First-principles data

Crystal  Symmetry  Theory  Near-Fermi-level density of states (DOS, window half-width ≈ 0.2 eV) [states/eV per atom]  Average electron speed at the Fermi level [10⁵ m/s]  G_Hill [GPa]  VRH-averaged elastic modulus E [GPa]  C11 [GPa]  C12 [GPa]
Cu2NiSn  P4/mmm  PBEsol  0.438  7.043  54.57  146.3  201.5  142.1